First-principles data

DFT (r2SCAN) predicts that Ni8W (I4/mmm, tetragonal) has a formation energy of -0.01 eV per atom. DFT (r2SCAN) predicts that Rh4MgCa2Ge3 (P-4m2, tetragonal) has a formation energy of -0.77 eV per atom. DFT (r2SCAN) predicts that Na2Li2P2S6 (C2/m) has a formation energy of -1.00 eV per atom. DFT (r2SCAN) gives Zn2Au8Ag (C2/m, monoclinic) a formation energy of -0.12 eV per atom.